Computed values

| Compound | Symmetry | System | Theory | Reflectance difference between polarizations at 555 nm [points] |
|---|---|---|---|---|
| Sc4TiN5 | I4/m | wavelength: 555, thickness: 200 | DFT-PBEsol | 0 |